Calculated properties

Ga(HS)(H2O)5²⁺ (aq), octahedral, singlet; ligand, in any protonation state: sulfide by ωB97M-V/SMD//B3LYP-D4 with 12 explicit outer waters => total intrinsic atomic orbital charge on the outer waters 0.74 e
amorphous Si44O66 (SiOₓ, x = 1.5), reaction Si-O + H2O → Si-OH + H-O of one molecule with one Si-O bond, at one 1.63 Å bond picked as typical, with the attacked Si bonded to 4 O, and the leaving O to 2 Si at an angle of 156° to the bond by r²SCAN+rVV10 (remark: this method missed its lab check on reaction energies; the glass is a bond-switching model) => free energy of reaction (each gas at 1 bar, 25 °C) 0.91 eV, free energy of reaction (each gas at 1 bar, 400 °C) 1.49 eV, free energy of reaction (each gas at 1 bar, 900 °C) 2.20 eV
anatase TiO2 with 2 Dy for Ti and 1 O vacancy in 12 formula units, lowest arrangement found, stress-free by DFT-LDA (remark: the same calculation in r2SCAN+rVV10 missed its lab check; the rutile cell is partly reconstructed; the rutile cell can't hold a distortion that may lower it; the anatase cell is partly reconstructed; these methods wrongly put other TiO2 phases below rutile) => energy relative to the rutile phase -71.8 meV per formula unit
bare W(110) against amorphous Si3N4 having 4.3 NH2 and 4.3 NH sites per nm², initial uptake of (cyclopentadienyl)trimethoxohafnium after the inhibitor (dimethylamino)trimethylsilane (100 Pa; a layer with a one-molecule gap in each cell wherever it stays), precursor at 10 Pa by transition-state theory on optB88-vdW//r²SCAN+rVV10 (no better than guessing on published processes) (remark: r2SCAN+rVV10 missed its lab check on sticking probabilities; first steps on ideal surfaces, not a film's selectivity; one patch of a glass that a learned potential made; the slab has a lower form; this approach missed its lab check on selectivity; uptake on W(110) may be too high) => log10 of the uptake rate on W(110) over that on Si3N4 (150 °C) 3.2, log10 of the uptake rate on W(110) over that on Si3N4 (250 °C) 3.8, log10 of the uptake rate on W(110) over that on Si3N4 (350 °C) 4.5
amorphous gallium zinc oxide with an atomic Ga:Zn ratio of 5:1, Zn atom (bonded to 4 O; 3.64 Å from the defect) at an O vacancy holding one H (charge -1; as H on metal; the missing O was bonded to 3 Ga; nearest metals Ga at 1.3 Å, Ga at 2.0 Å, Ga at 2.4 Å, Ga at 3.0 Å and Ga at 3.5 Å) by HSE06 on r²SCAN geometries (remark: such values missed their lab check; a learned potential made the glass; metals trap two of the electrons, and in HSE06 such forms are almost never as stable as charge +1) => quadrupole coupling C_Q of ⁶⁷Zn 38.4 MHz
zincblende InP, point defect F_P, neutral, F relaxed off the site, like an interstitial beside a vacancy, 1e20 defects/cm³ by HSE06 (partly with r²SCAN force constants) + T-matrix and Boltzmann transport (remark: the same calculation in r2SCAN missed its lab check; rough, as an atom is too loosely held to be harmonic) => lattice thermal conductivity at 300 K (with only the defect's mass change) 70.0 W/(m K), lattice thermal conductivity at 300 K (with only the defect's force-constant change) 16.7 W/(m K)
Kr–Te pair (neutral atoms, isolated), lowest electronic state found, classical scattering by the repulsive part of the potential, by centre-of-mass energy by scalar-relativistic MP2 (remark: not checked against measurements) => momentum-transfer cross section (at 100 eV) 5.46 Å², momentum-transfer cross section (at 300 eV) 3.35 Å², momentum-transfer cross section (at 1000 eV) 1.83 Å², momentum-transfer cross section (at 3000 eV) 0.956 Å²
bare C54-TiSi2(001), surface Ti atom (bonded to 8 Si, and to Xe of the adsorbate; 0.1 Å below the adsorbate-free surface's top heavy atom) beside reacted XeF2 (split into Xe (on Ti) and 2 × F (on Ti)), coverage 0.64 per nm² by PBEsol ΔSCF on r²SCAN+rVV10 geometries (remark: its lab check passed, but had no case like this; the thin slab distorts; the surface is metastable, as it has a lower form; other products may be lower) => core-level Ti 2p3/2 binding-energy shift (relative to the substrate's own line) 0.32 eV